At the r²SCAN level, Sc2Nb3Cu [P4/mmm, no. 123] shows a magnetic moment per atom of 0.00 μB per atom. At the r2SCAN+rVV10 level, ordered CdGe0.5Si0.5As2 [I-4, no. 82] shows a magnetic moment per atom of 0.00 μB per atom. According to r²SCAN, BaSr8La3O12 [P4/mmm] has a magnetic moment per atom of 0.00 μB per atom. At the r²SCAN level, LiCa2NiH6 [Fm-3m, no. 225] shows a magnetic moment per atom of 0.00 μB per atom. According to HSE06, Ga4Al2P4S3 [Cmc21, no. 36] has a magnetic moment per atom of 0.00 μB per atom. According to r²SCAN, Cs2PbSnBi2 [P212121] has a magnetic moment per atom of 0.00 μB per atom. At the r²SCAN level, CsTlCl2 [Fm-3m, no. 225] shows a magnetic moment per atom of 0.00 μB per atom. At the r2SCAN+rVV10 level, ScSbO3 [R3m, no. 160] shows a magnetic moment per atom of 0.00 μB per atom. At the r²SCAN level, LuMoC2 [P63/mmc, no. 194] shows a magnetic moment per atom of 0.00 μB per atom. According to r2SCAN+rVV10, InSI [R3m, no. 160] has a magnetic moment per atom of 0.00 μB per atom. At the r²SCAN level, TlIn3S3 [Pnnm, no. 58] shows a magnetic moment per atom of 0.00 μB per atom. According to r²SCAN, BaY2ZnTe5 [I4/mcm, no. 140] has a magnetic moment per atom of 0.00 μB per atom. At the r2SCAN+rVV10 level, BaB3N3F2 [P321, no. 150] shows a magnetic moment per atom of 0.00 μB per atom. At the r²SCAN level, Rb3Zn4As4I [P4/mmm, no. 123] shows a magnetic moment per atom of 0.00 μB per atom. According to r²SCAN, RbLiMg5Zn2Te8 [C2, no. 5] has a magnetic moment per atom of 0.00 μB per atom. At the r2SCAN0 level, NaHoF4 [I41/a, no. 88] (remark: 4f moments left out) shows a magnetic moment per atom of 0.00 μB per atom. According to r²SCAN, W3ReC4 [P-6m2] has a magnetic moment per atom of 0.00 μB per atom. At the r2SCAN+U level, Sr6YFe(BO3)6 [R-3, no. 148] (remark: the magnetic order is undecided) shows a magnetic moment per atom of 0.16 μB per atom. At the HSE06 level, Sr2MgC6O6N6 [R-3, no. 148] shows a magnetic moment per atom of 0.00 μB per atom. At the r2SCAN+rVV10 level, RbSbO2 [C2/c] shows a magnetic moment per atom of 0.00 μB per atom. According to r2SCAN+rVV10, Cu2ZnGaTe4 [I-42m, no. 121] has a magnetic moment per atom of 0.00 μB per atom. At the r²SCAN level, Nb8C7 [Fm-3m] shows a magnetic moment per atom of 0.00 μB per atom. At the r2SCAN+D4 level, ZrNb2 [P4/nmm, no. 129] shows a magnetic moment per atom of 0.00 μB per atom. According to r2SCAN+U, TiV2O7 [R-3, no. 148] has a magnetic moment per atom of 0.00 μB per atom.